DFT results

## Cu7Al3 (C2/m), (110) surface, 7.1 Å film
PET-OMat-S (machine-learned potential) results
remark: doubtful: the cells may differ in a second way, such as a distortion that only some of them made, so their differences needn't come from the stated change
γ<sub>surf</sub>: 1.55 J m⁻²